Simulation summary

PBE0 gives the Cu_i–N_O complex in m-HfO2 (remark: the host may rearrange around N_O–Cu_i(-2)) a binding energy of the complex ((N_O–Cu_i)[-2] formed from N_O[-1] + Cu_i[-1], isolated defects minus complex) of 0.11 eV.